Calculated properties

Pd₄Au₃Sn₂ [C2/m]
functional: PBEsol
remark: without LO-TO splitting
highest phonon wavenumber at q = 0 (without LO–TO splitting): 174 cm^-1

ZrMo3C2N2 [C2/m]
functional: PET-OMat-S (machine-learned potential)
remark: without LO-TO splitting
highest phonon wavenumber at q = 0 (without LO–TO splitting): 641 cm^-1

Sc₃Hf₂ZrN₆ [C2/m]
functional: PET-OMat-S (machine-learned potential)
remark: without LO-TO splitting
highest phonon wavenumber at q = 0 (without LO–TO splitting): 571 cm^-1

BaCuSi [P4/nmm]
functional: PET-OMAD-S (machine-learned potential)
remark: without LO-TO splitting
highest phonon wavenumber at q = 0 (without LO–TO splitting): 305 cm^-1

TiCoAgAl [P4mm]
functional: PET-OMat-S (machine-learned potential)
remark: without LO-TO splitting
highest phonon wavenumber at q = 0 (without LO–TO splitting): 311 cm^-1

Ti₂PtAl₃ [Cmmm]
functional: EAM (force field)
remark: doubtful: it relaxed to a cell whose proportions differ from the given one's by over 8%; without LO-TO splitting
highest phonon wavenumber at q = 0 (without LO–TO splitting): 297 cm^-1

BaRh₂In₅ [Immm]
functional: PET-OMAD-S (machine-learned potential)
remark: without LO-TO splitting
highest phonon wavenumber at q = 0 (without LO–TO splitting): 237 cm^-1

Y₃Cu₂Zn₄ [C2/m]
functional: PBEsol
remark: without LO-TO splitting
highest phonon wavenumber at q = 0 (without LO–TO splitting): 211 cm^-1

MnPt3Sb8 [R-3]
functional: PBEsol
remark: not the ground state; without LO-TO splitting
highest phonon wavenumber at q = 0 (without LO–TO splitting): 242 cm^-1

Ni₂Cu₇ [P-31m]
functional: PET-OMat-S (machine-learned potential)
remark: without LO-TO splitting
highest phonon wavenumber at q = 0 (without LO–TO splitting): 246 cm^-1

ScZr2Bi [Cmcm]
functional: PBEsol
remark: without LO-TO splitting
highest phonon wavenumber at q = 0 (without LO–TO splitting): 220 cm^-1

FePt₈ [I4/mmm]
functional: PBEsol
remark: without LO-TO splitting
highest phonon wavenumber at q = 0 (without LO–TO splitting): 195 cm^-1

CoPt [I4₁/amd]
functional: SevenNet-l3i5 (machine-learned potential)
remark: without LO-TO splitting
highest phonon wavenumber at q = 0 (without LO–TO splitting): 175 cm^-1

Zr₅RhZn₄ [P4/mmm]
functional: PBEsol
remark: without LO-TO splitting
highest phonon wavenumber at q = 0 (without LO–TO splitting): 215 cm^-1

Pt3Ni5 [P4/mmm]
functional: MEAM (force field)
remark: without LO-TO splitting
highest phonon wavenumber at q = 0 (without LO–TO splitting): 253 cm^-1

Rh₂NiAl [Fm-3m]
functional: PET-OMat-S (machine-learned potential)
remark: without LO-TO splitting
highest phonon wavenumber at q = 0 (without LO–TO splitting): 299 cm^-1

Ca₈PtIn₂ [C2/m]
functional: PBEsol
remark: without LO-TO splitting
highest phonon wavenumber at q = 0 (without LO–TO splitting): 203 cm^-1

Ti4MnRh3 [P4/mmm]
functional: PBEsol
remark: without LO-TO splitting
highest phonon wavenumber at q = 0 (without LO–TO splitting): 347 cm^-1

HfCo6Zn5 [Cmmm]
functional: MACE-MPA-0 (machine-learned potential)
remark: without LO-TO splitting
highest phonon wavenumber at q = 0 (without LO–TO splitting): 254 cm^-1

Co₂Al [Cmmm]
functional: PET-OMat-S (machine-learned potential)
remark: without LO-TO splitting
highest phonon wavenumber at q = 0 (without LO–TO splitting): 373 cm^-1

MgZrSb [I4/mmm]
functional: PBEsol
remark: without LO-TO splitting
highest phonon wavenumber at q = 0 (without LO–TO splitting): 245 cm^-1

PbCd₃S₄ [Cm]
functional: PET-OMAD-S (machine-learned potential)
remark: without LO-TO splitting
highest phonon wavenumber at q = 0 (without LO–TO splitting): 308 cm^-1

V2WFe [Fm-3m]
functional: PBEsol
remark: without LO-TO splitting
highest phonon wavenumber at q = 0 (without LO–TO splitting): 274 cm^-1

WIr3Co2 [C2/m]
functional: SevenNet-l3i5 (machine-learned potential)
remark: without LO-TO splitting
highest phonon wavenumber at q = 0 (without LO–TO splitting): 227 cm^-1

MnCo₅Ga₆ [Immm]
functional: MACE-MPA-0 (machine-learned potential)
remark: without LO-TO splitting
highest phonon wavenumber at q = 0 (without LO–TO splitting): 258 cm^-1

Ca3Ir4Sn4 [I-43m]
functional: PBEsol
remark: without LO-TO splitting
highest phonon wavenumber at q = 0 (without LO–TO splitting): 267 cm^-1

Y2Cu2Ga [Immm]
functional: PBEsol
remark: without LO-TO splitting
highest phonon wavenumber at q = 0 (without LO–TO splitting): 208 cm^-1

V₅Ru₆Si [Cmmm]
functional: MACE-MPA-0 (machine-learned potential)
remark: without LO-TO splitting
highest phonon wavenumber at q = 0 (without LO–TO splitting): 355 cm^-1

VCo₂Si₃ [R3m]
functional: PET-OMat-S (machine-learned potential)
remark: without LO-TO splitting
highest phonon wavenumber at q = 0 (without LO–TO splitting): 355 cm^-1

FeCo2Ni2 [I4mm]
functional: EAM (force field)
remark: without LO-TO splitting
highest phonon wavenumber at q = 0 (without LO–TO splitting): 295 cm^-1

Sc3Ru2Co [Cmmm]
functional: SevenNet-0 (machine-learned potential)
remark: without LO-TO splitting
highest phonon wavenumber at q = 0 (without LO–TO splitting): 234 cm^-1

Ag₇Al₃ [Pmm2]
functional: PBEsol
remark: without LO-TO splitting
highest phonon wavenumber at q = 0 (without LO–TO splitting): 283 cm^-1